First-principles data

* orthorhombic Ge2ZrTiO6 [Pmm2, orthorhombic]: DFT (PBE) ΔEf -2.23 eV atom⁻¹
* willemite-II Si3N4 [I-43d]: DFT-LDA ΔEf -1.41 eV atom⁻¹; vs experimental value: Si3N4 (β, P63): formation enthalpy = -852 kJ/mol, or -1.261 eV/atom
* orthorhombic NbWMo2S8 [Pmm2, orthorhombic]: r2SCAN meta-GGA (remark: doubtful: it includes the strain energy of another functional's geometry) ΔEf -1.00 eV atom⁻¹
* W2Mo2SSe7 [P3m1]: DFT-LDA (remark: doubtful: it includes the strain energy of another functional's geometry) ΔEf -0.67 eV atom⁻¹
* Mg3Cu3As4 [P-43m]: AM05 ΔEf -0.12 eV atom⁻¹
* tetragonal In5P3As2 [I-4m2, tetragonal]: MACE-MPA-0 (machine-learned potential) ΔEf -0.24 eV atom⁻¹
* hexagonal Na5LiSe6 [P-62m, hexagonal]: DFT-LDA (remark: doubtful: it includes the strain energy of another functional's geometry) ΔEf -0.84 eV atom⁻¹
* monoclinic Co10Pd5Ni [Pm, monoclinic]: SevenNet-0 (machine-learned potential) ΔEf 0.08 eV atom⁻¹